Calculated properties

Si–Ge bond cleavage in SiF₃-Ge(GeH₃)₃ (a cluster model of SiGe) by HF in aqueous solution (plus 3 explicit H2O, etchant conc. 1 M, proceeding associatively) was studied in r2SCAN-D4/SMD//B3LYP-D4 (remark: this method missed its lab check), where its complexation free energy at 25 °C (reactant complex minus separated reactants) equals 31.5 kJ mol⁻¹, its free-energy difference at 25 °C (first intermediate, an adduct, minus separated reactants) equals 5.9 kJ mol⁻¹, its Gibbs energy at 25 °C of the second transition state, where the silicon–germanium bond breaks, referenced to infinitely separated reactants equals 63.8 kJ mol⁻¹, its G(INT2) − G(separated reactants) at 25 °C (bond broken, new group on the center) equals 55.0 kJ mol⁻¹, its relative Gibbs energy of TS3 at 25 °C (Si-O bond formation and H transfer, separated reactants = 0) equals 52.1 kJ mol⁻¹ and its Gibbs free energy change from the separated reactants to the product complex at 25 °C equals -71.0 kJ mol⁻¹. the aqueous cleavage of the Si-O bond of Si(OH)F2-OH by water (helped by H3PO4) (3 further explicit waters, etchant at 1 mol/L, associative path) was studied in LC-ωPBE-D3(BJ)/SMD//B3LYP-D4 (remark: this method missed its lab check; a structure keeps a stray imaginary mode), where its complexation free energy at 25 °C (reactant complex minus separated reactants) equals 11.0 kJ mol⁻¹ and its ΔG of the second intermediate vs. separated reactants (adduct, 25 °C) equals 34.8 kJ mol⁻¹. Within ωB97M-V/C-PCM//B3LYP-D4, the aqueous cleavage of the Sn-O bond of SnF3-OSn(OH)3 (a cluster model of SnO2) by OH⁻ (3 further explicit waters, etchant at 1 mol/L, hydrolysis) (remark: this method missed its lab check; includes the metal's uptake of water; the metal may hold too few waters; forms with a further bridge, which can be much lower, were left out) is found to have a complexation free energy at 25 °C (reactant complex minus separated reactants) of -279.1 kJ mol⁻¹, a G(TS) − ΣG(isolated reactants) for Sn–O bond cleavage at 25 °C of -202.5 kJ mol⁻¹ and a Gibbs free energy change from the separated reactants to the product complex at 25 °C of -233.6 kJ mol⁻¹. the reaction of Al(OH)F(H₂O)–NHAl(OH)₂(H₂O) (model compound for AlN) with HF and the H₃O⁺ ion that cleaves the Al–N linkage in water (3 extra explicit H2O, [preassociated etchant] = 1 M, via initial coordination of the entering group to the metal) was studied in ωB97M-V/C-PCM//B3LYP-D4 (remark: this method missed its lab check; includes the metal's uptake of water; the metal may hold too few waters; forms with a further bridge, which can be much lower, were left out), where its complexation free energy at 25 °C (reactant complex minus separated reactants) equals -77.3 kJ mol⁻¹, its ΔG‡(TS1) vs. separated reactants (Al–F formation, 25 °C) equals -63.2 kJ mol⁻¹, its G_rel of the intermediate after coordination of a new non-water ligand to the metal and before bond cleavage (25 °C, reference: separated reactants) equals -102.8 kJ mol⁻¹, its Gibbs energy at 25 °C of the second transition state, where the aluminum–nitrogen bond breaks, referenced to infinitely separated reactants equals -48.1 kJ mol⁻¹ and its Gibbs free energy change from the separated reactants to the product complex at 25 °C equals -173.6 kJ mol⁻¹. the aqueous cleavage of the Si-O bond of Si(OH)3-OB(OH)3⁻ (a cluster model of borosilicate glass) by OH⁻ with N(CH3)4⁺ (3 further explicit waters, etchant at 1 mol/L, its parts already together, associative path) was studied in PBE0-D3(BJ)/SMD//B3LYP-D4 (remark: this method missed its lab check), where its complexation free energy at 25 °C (reactant complex minus separated reactants) equals -14.5 kJ mol⁻¹, its Gibbs energy of activation for TS1 measured from the separated reactants (Si-O formation and H transfer, 25 °C) equals 59.2 kJ mol⁻¹, its ΔG of the adduct intermediate with respect to the separate reactants at 25 °C equals 39.6 kJ mol⁻¹, its relative Gibbs energy of TS2 (Si-O cleavage and H transfer, 25 °C, separated reactants = 0) equals 46.6 kJ mol⁻¹ and its Gibbs free energy change from the separated reactants to the product complex at 25 °C equals -6.7 kJ mol⁻¹. Within DLPNO-CCSD(T)/CBS//B3LYP-D4 plus ωB97M-V/SMD solvation, Si–Si bond cleavage in the silicon cluster model SiH₃-SiH₃ by HF₂⁻ in aqueous solution (plus 2 explicit H2O, etchant conc. 1 M, proceeding associatively) (remark: this method missed its lab check) is found to have a complexation free energy at 25 °C (reactant complex minus separated reactants) of 31.2 kJ mol⁻¹, a ΔG‡(TS1) vs. separated reactants (Si–F formation, 25 °C) of 75.5 kJ mol⁻¹, a free-energy difference at 25 °C (first intermediate, an adduct, minus separated reactants) of 69.6 kJ mol⁻¹, a G(INT2) − G(separated reactants) at 25 °C (bond broken, new group on the center) of 98.2 kJ mol⁻¹, a relative Gibbs energy of transition state 3 (Si-F formation and 3 H transfers, separated reactants = 0, 25 °C) of 107.2 kJ mol⁻¹ and a Gibbs free energy change from the separated reactants to the product complex at 25 °C of -78.9 kJ mol⁻¹. W–N bond cleavage in WO₂(OH)-NHWO₂OH (a cluster model of an oxidized tungsten nitride surface) by HCl in aqueous solution (3 extra explicit H2O, [preassociated etchant] = 1 M, via initial coordination of the entering group to the metal) was studied in ωB97M-V/SMD//B3LYP-D4 (remark: this method missed its lab check; includes the metal's uptake of water; the metal may hold too few waters; forms with a further bridge, which can be much lower, were left out), where its complexation free energy at 25 °C (reactant complex minus separated reactants) equals -50.3 kJ mol⁻¹, its ΔG‡(TS1) vs. separated reactants (W–Cl formation, 25 °C) equals -30.1 kJ mol⁻¹, its G_rel of the intermediate after coordination of a new non-water ligand to the metal and before bond cleavage (25 °C, reference: separated reactants) equals -61.8 kJ mol⁻¹, its Gibbs energy at 25 °C of the second transition state, where the tungsten–nitrogen bond breaks, referenced to infinitely separated reactants equals -32.4 kJ mol⁻¹ and its Gibbs free energy change from the separated reactants to the product complex at 25 °C equals -104.7 kJ mol⁻¹. the breaking of the Si-O bond in a cluster model of SiO₂, Si(OSiH₃)(OH)₂-OSiH₃, on reaction with HF₂⁻ in the aqueous phase (plus 2 explicit H2O, etchant conc. 1 M, proceeding associatively) was studied in r2SCAN-D4/SMD//B3LYP-D4 (remark: this method missed its lab check), where its complexation free energy at 25 °C (reactant complex minus separated reactants) equals 3.9 kJ mol⁻¹, its ΔG‡(TS1) vs. separated reactants (Si–F formation, 25 °C) equals 45.2 kJ mol⁻¹, its free-energy difference at 25 °C (first intermediate, an adduct, minus separated reactants) equals 28.4 kJ mol⁻¹, its ΔG of the second intermediate vs. separated reactants (adduct, 25 °C) equals 30.1 kJ mol⁻¹, its relative Gibbs energy of TS3 (Si-O scission, 25 °C, separated reactants = 0) equals 33.1 kJ mol⁻¹ and its Gibbs free energy change from the separated reactants to the product complex at 25 °C equals 3.7 kJ mol⁻¹. Within ωB97M-V/C-PCM//B3LYP-D4, the aqueous H₂O₂ etch step on an oxidized Sn nitride surface (cluster SnF₃-NHSn(OH)₃, Sn-N bond broken, O-O bond kept) (1 M etchant, 3 more waters treated explicitly, bond from the metal to the incoming group forms first) (remark: this method missed its lab check; includes the metal's uptake of water; the metal may hold too few waters; forms with a further bridge, which can be much lower, were left out) is found to have a complexation free energy at 25 °C (reactant complex minus separated reactants) of -167.2 kJ mol⁻¹, a ΔG‡(TS1) vs. separated reactants (Sn–O formation, 25 °C) of -126.9 kJ mol⁻¹, a Gibbs energy change at 25 °C from the separated reactants to the first intermediate (bond uncleaved, metal bearing a new group other than water) of -177.5 kJ mol⁻¹, a relative free energy of the second transition structure (H transfer) at 25 °C, with the sum of the isolated reactants set to zero of -149.4 kJ mol⁻¹, a second-intermediate free energy referenced to the free reactants (bond not yet broken, entering group other than water bonded to the metal, 25 °C) of -172.7 kJ mol⁻¹ and a relative Gibbs energy of TS3 (Sn-N scission, 25 °C, separated reactants = 0) of -90.9 kJ mol⁻¹. the aqueous cleavage of the Ge-O bond of Ge(OH)3-OGe(OH)3 (a cluster model of GeO2) by HF (6 further explicit waters, etchant at 1 mol/L, associative path) was studied in ωB97M-V/SMD//B3LYP-D4 (remark: this method missed its lab check), where its complexation free energy at 25 °C (reactant complex minus separated reactants) equals 12.6 kJ mol⁻¹, its ΔG‡(TS1) vs. separated reactants (Ge–F formation, 25 °C) equals 19.9 kJ mol⁻¹, its free-energy difference at 25 °C (first intermediate, an adduct, minus separated reactants) equals 6.7 kJ mol⁻¹, its relative free energy of the second transition structure (H transfer) at 25 °C, with the sum of the isolated reactants set to zero equals 10.1 kJ mol⁻¹, its ΔG of the second intermediate vs. separated reactants (adduct, 25 °C) equals 7.3 kJ mol⁻¹ and its relative Gibbs energy of TS3 (Ge-O scission, 25 °C, separated reactants = 0) equals 14.8 kJ mol⁻¹. Within r2SCAN-D4/SMD//B3LYP-D4, Si–Ge bond scission in Si(OH)₃-GeH₃, a molecular model of SiGe, via acidic hydrolysis with H₃O⁺ in water (plus 3 explicit H2O, etchant conc. 1 M, proceeding associatively) (remark: this method missed its lab check; probably too high, as the hydronium must stay beside the bond) is found to have a complexation free energy at 25 °C (reactant complex minus separated reactants) of 23.1 kJ mol⁻¹, a ΔG‡(TS1) vs. separated reactants (Si–O formation, 25 °C) of 80.8 kJ mol⁻¹, a free-energy difference at 25 °C (first intermediate, an adduct, minus separated reactants) of 78.3 kJ mol⁻¹, a relative Gibbs energy of TS2 (Si-Ge cleavage and H transfer, 25 °C, separated reactants = 0) of 117.4 kJ mol⁻¹, a G(INT2) − G(separated reactants) at 25 °C (bond broken, new group on the center) of 97.3 kJ mol⁻¹ and a Gibbs free energy change from the separated reactants to the product complex at 25 °C of -51.7 kJ mol⁻¹. Within PBE0-D3(BJ)/SMD//B3LYP-D4, the OH⁻-induced splitting of the Si–N bond of the water-solvated silicon nitride cluster Si(NH₂)₃-NH₂ (plus 6 explicit H2O, etchant conc. 1 M, proceeding associatively) (remark: this method missed its lab check) is found to have a complexation free energy at 25 °C (reactant complex minus separated reactants) of 9.8 kJ mol⁻¹, a ΔG‡(TS1) vs. separated reactants (Si–O formation, 25 °C) of 50.7 kJ mol⁻¹, a free-energy difference at 25 °C (first intermediate, an adduct, minus separated reactants) of 23.0 kJ mol⁻¹, a ΔG of the second intermediate vs. separated reactants (adduct, 25 °C) of 1.0 kJ mol⁻¹, a G(INT3, adduct) − G(separated reactants) at 25 °C of 5.4 kJ mol⁻¹ and a Gibbs free energy change from the separated reactants to the product complex at 25 °C of -53.3 kJ mol⁻¹. Within r2SCAN-D4/SMD//B3LYP-D4, the aqueous cleavage of the Si-O bond of Si(OH)2F-OSiH3 (a cluster model of SiO2) by water (4 further explicit waters, in pure water, associative path) (remark: this method missed its lab check) is found to have a complexation free energy at 25 °C (reactant complex minus separated reactants) of 2.2 kJ mol⁻¹, a ΔG‡(TS1) vs. separated reactants (Si–O formation, 25 °C) of 36.1 kJ mol⁻¹, a free-energy difference at 25 °C (first intermediate, an adduct, minus separated reactants) of 24.2 kJ mol⁻¹, a ΔG of the second intermediate vs. separated reactants (adduct, 25 °C) of 37.8 kJ mol⁻¹, a G(TS3, H transfer) − G(isolated reactants) at 25 °C of 44.7 kJ mol⁻¹ and a G(INT3, adduct) − G(separated reactants) at 25 °C of 42.5 kJ mol⁻¹. Within LC-ωPBE-D3(BJ)/SMD//B3LYP-D4, the aqueous oxidation of the Si-Si bond of Si(SiH3)2F-SiH3 (a cluster model of silicon) by H2SO5 (3 further explicit waters, etchant at 1 mol/L, its parts already together, multistep oxidation) (remark: this method missed its lab check) is found to have a complexation free energy at 25 °C (reactant complex minus separated reactants) of 20.9 kJ mol⁻¹, a ΔG of the adduct intermediate with respect to the separate reactants at 25 °C of 87.1 kJ mol⁻¹, a ΔG(25 °C) for separated reactants → TS2 (Si–Si and O–O cleavage with Si–O formation and H transfer) of 117.8 kJ mol⁻¹ and a Gibbs free energy change from the separated reactants to the product complex at 25 °C of -496.5 kJ mol⁻¹. Within ωB97M-V/SMD//B3LYP-D4, the aqueous cleavage of the Ga-O bond of GaF2(H2O)-OGa(OH)2(H2O) (a cluster model of Ga2O3) by H3PO4 (3 further explicit waters, etchant at 1 mol/L, a path on which the metal first binds the new group) (remark: this method missed its lab check; includes the metal's uptake of water; the metal may hold too few waters; forms with a further bridge, which can be much lower, were left out) is found to have a complexation free energy at 25 °C (reactant complex minus separated reactants) of -40.7 kJ mol⁻¹, a ΔG‡(TS1) vs. separated reactants (Ga–O formation, 25 °C) of -13.6 kJ mol⁻¹, a G_rel of the intermediate after coordination of a new non-water ligand to the metal and before bond cleavage (25 °C, reference: separated reactants) of -57.5 kJ mol⁻¹, a Gibbs energy at 25 °C of the second transition state, where the gallium–oxygen bond breaks, referenced to infinitely separated reactants of -25.7 kJ mol⁻¹ and a Gibbs free energy change from the separated reactants to the product complex at 25 °C of -50.8 kJ mol⁻¹. Within LC-ωPBE-D3(BJ)/SMD//B3LYP-D4, the aqueous oxidation of the Si-Si bond of SiH(SiH3)2-SiH3 (a cluster model of silicon) by HO2⁻ (6 further explicit waters, etchant at 1 mol/L, multistep oxidation) (remark: this method missed its lab check) is found to have a complexation free energy at 25 °C (reactant complex minus separated reactants) of 37.9 kJ mol⁻¹, a ΔG‡(TS1) vs. separated reactants (Si–O formation, 25 °C) of 44.5 kJ mol⁻¹, a Gibbs energy of the uncleaved intermediate referenced to infinitely separated reactants at 25 °C of 35.3 kJ mol⁻¹, a Gibbs energy of the second transition state relative to the separated reactants, 2 Si-O bonds form, Si-Si breaks and O-O breaks, 25 °C of 94.8 kJ mol⁻¹ and a Gibbs free energy change from the separated reactants to the product complex at 25 °C of -468.8 kJ mol⁻¹. Within ωB97M-V/C-PCM//B3LYP-D4, In–P bond cleavage in In(OH)₂(H₂O)-PH₂ (a cluster model of InP) by HF in aqueous solution (1 M etchant, 6 more waters treated explicitly, bond from the metal to the incoming group forms first) (remark: this method missed its lab check; includes the metal's uptake of water; the metal may hold too few waters) is found to have a complexation free energy at 25 °C (reactant complex minus separated reactants) of -46.9 kJ mol⁻¹, a ΔG(TS1) vs. separated reactants (H transfer, 25 °C) of 33.6 kJ mol⁻¹, a G_rel(INT1), separated-reactant reference, intact bond and no new group other than water on the metal, 25 °C of -8.9 kJ mol⁻¹, a G(TS2) − G(separated reactants), In–F forming, In–O breaking, 25 °C of 10.0 kJ mol⁻¹, a second-intermediate free energy referenced to the free reactants (bond not yet broken, entering group other than water bonded to the metal, 25 °C) of -32.1 kJ mol⁻¹ and a Gibbs free energy change from the separated reactants to the product complex at 25 °C of -37.5 kJ mol⁻¹. Within r2SCAN-D4/SMD//B3LYP-D4, the aqueous cleavage of the Ge-H bond of GeH2(GeH3)-H (a cluster model of germanium) by NH2O⁻ (3 further explicit waters, etchant at 1 mol/L, associative path) (remark: this method missed its lab check) is found to have a complexation free energy at 25 °C (reactant complex minus separated reactants) of 25.9 kJ mol⁻¹, a Gibbs energy of activation for TS1 measured from the separated reactants (Ge-O formation and H transfer, 25 °C) of 84.9 kJ mol⁻¹, a free-energy difference at 25 °C (first intermediate, an adduct, minus separated reactants) of 79.1 kJ mol⁻¹, a G(INT2) − G(separated reactants) at 25 °C (bond broken, new group on the center) of 110.6 kJ mol⁻¹, a G(TS3, H transfer) − G(isolated reactants) at 25 °C of 113.1 kJ mol⁻¹ and a Gibbs free energy change from the separated reactants to the product complex at 25 °C of 21.4 kJ mol⁻¹. Within ωB97M-V/C-PCM//B3LYP-D4, the aqueous cleavage of the Ga-O bond of Ga(OH)2(H2O)-OSn(OH)3 (a cluster model of an oxide of In, Ga, Zn or Sn, such as IGZO or ITO) by HF with H3O⁺ (3 extra explicit H2O, [preassociated etchant] = 1 M, via initial coordination of the entering group to the metal) (remark: this method missed its lab check; includes the metal's uptake of water; the metal may hold too few waters; forms with a further bridge, which can be much lower, were left out) is found to have a complexation free energy at 25 °C (reactant complex minus separated reactants) of -115.2 kJ mol⁻¹, a Gibbs free energy of the first transition state (Ga-F bond formation and 2 H transfers) relative to the separated reactants at 25 °C of -99.9 kJ mol⁻¹, a G_rel of the intermediate after coordination of a new non-water ligand to the metal and before bond cleavage (25 °C, reference: separated reactants) of -153.6 kJ mol⁻¹, a relative Gibbs energy of TS2 (Ga-O cleavage and H transfer, 25 °C, separated reactants = 0) of -96.0 kJ mol⁻¹ and a Gibbs free energy change from the separated reactants to the product complex at 25 °C of -142.7 kJ mol⁻¹. NH₃-assisted hydrolysis of the Ge–Si bond in the SiGe cluster model GeH(SiH₃)(OH)-SiH₃ in aqueous solution (plus 3 explicit H2O, etchant conc. 1 M, proceeding associatively) was studied in LC-ωPBE-D3(BJ)/SMD//B3LYP-D4 (remark: this method missed its lab check), where its complexation free energy at 25 °C (reactant complex minus separated reactants) equals 17.5 kJ mol⁻¹, its free-energy difference at 25 °C (first intermediate, an adduct, minus separated reactants) equals 53.6 kJ mol⁻¹, its Gibbs energy at 25 °C of the second transition state, where the germanium–silicon bond breaks, referenced to infinitely separated reactants equals 132.1 kJ mol⁻¹, its G(INT2) − G(separated reactants) at 25 °C (bond broken, new group on the center) equals 122.2 kJ mol⁻¹, its G(TS3, H transfer) − G(isolated reactants) at 25 °C equals 128.1 kJ mol⁻¹ and its Gibbs free energy change from the separated reactants to the product complex at 25 °C equals 6.6 kJ mol⁻¹. Within ωB97M-V/C-PCM//B3LYP-D4, the aqueous Si(OH)₃-OB(OH)₂ + H2O reaction with NH₃ assistance (Si-O cleavage, borosilicate glass cluster model) (plus 3 explicit H2O, etchant conc. 1 M, proceeding associatively) (remark: this method missed its lab check) is found to have a complexation free energy at 25 °C (reactant complex minus separated reactants) of 11.4 kJ mol⁻¹, a Gibbs energy of activation for TS1 measured from the separated reactants (Si-O formation and H transfer, 25 °C) of 47.7 kJ mol⁻¹, a ΔG of the adduct intermediate with respect to the separate reactants at 25 °C of 32.5 kJ mol⁻¹, a Gibbs energy at 25 °C of the second transition state, where the silicon–oxygen bond breaks, referenced to infinitely separated reactants of 55.7 kJ mol⁻¹ and a Gibbs free energy change from the separated reactants to the product complex at 25 °C of 19.4 kJ mol⁻¹. Si–Ge bond cleavage in SiH₂(GeH₃)-GeH₃ (a cluster model of SiGe) by HF in aqueous solution (plus 2 explicit H2O, etchant conc. 1 M, proceeding associatively) was studied in ωB97M-V/SMD//B3LYP-D4 (remark: this method missed its lab check), where its complexation free energy at 25 °C (reactant complex minus separated reactants) equals 27.8 kJ mol⁻¹, its Gibbs free energy of the first transition state (Si-F bond formation and 2 H transfers) relative to the separated reactants at 25 °C equals 105.4 kJ mol⁻¹, its ΔG of the adduct intermediate with respect to the separate reactants at 25 °C equals 99.2 kJ mol⁻¹, its relative Gibbs energy of TS2 (Si-Ge cleavage and H transfer, 25 °C, separated reactants = 0) equals 104.7 kJ mol⁻¹ and its Gibbs free energy change from the separated reactants to the product complex at 25 °C equals -39.2 kJ mol⁻¹. Within r2SCAN-D4/SMD//B3LYP-D4, the rupture of the Zr–O linkage of Zr(OSiH₃)₂(OH)–OSiH₃ (a molecular model of zirconium silicate) on reaction with HF in water (1 M etchant, 3 more waters treated explicitly, bond from the metal to the incoming group forms first) (remark: this method missed its lab check; includes the metal's uptake of water; the metal may hold too few waters; forms with a further bridge, which can be much lower, were left out) is found to have a complexation free energy at 25 °C (reactant complex minus separated reactants) of -49.0 kJ mol⁻¹, a ΔG‡(TS1) vs. separated reactants (Zr–F formation, 25 °C) of -4.7 kJ mol⁻¹, a Gibbs energy change at 25 °C from the separated reactants to the first intermediate (bond uncleaved, metal bearing a new group other than water) of -67.2 kJ mol⁻¹, a ΔG(TS2, 2 H transfers) vs. separated reactants at 25 °C of -43.4 kJ mol⁻¹, a second-intermediate free energy referenced to the free reactants (bond not yet broken, entering group other than water bonded to the metal, 25 °C) of -43.2 kJ mol⁻¹ and a relative Gibbs energy of TS3 (Zr-O scission, 25 °C, separated reactants = 0) of -15.4 kJ mol⁻¹. the breaking of the Ge-Si bond in a cluster model of SiGe, Ge(SiH₃)(OH)₂-SiH₃, on reaction with OH⁻ in the aqueous phase (1 explicit waters beyond the reactants, c(etchant) = 1 mol/L, associative) was studied in LC-ωPBE-D3(BJ)/SMD//B3LYP-D4 (remark: this method missed its lab check; with so few waters the separated reactants lie too high, so the etchant seems too reactive), where its complexation free energy at 25 °C (reactant complex minus separated reactants) equals -8.3 kJ mol⁻¹, its Gibbs energy of activation for TS1 measured from the separated reactants (Ge-O formation and H transfer, 25 °C) equals 14.7 kJ mol⁻¹, its free-energy difference at 25 °C (first intermediate, an adduct, minus separated reactants) equals 9.0 kJ mol⁻¹, its Gibbs energy at 25 °C of the second transition state, where the germanium–silicon bond breaks, referenced to infinitely separated reactants equals 64.1 kJ mol⁻¹, its G(INT2) − G(separated reactants) at 25 °C (bond broken, new group on the center) equals 53.9 kJ mol⁻¹ and its G(TS3, H transfer) − G(isolated reactants) at 25 °C equals 60.4 kJ mol⁻¹.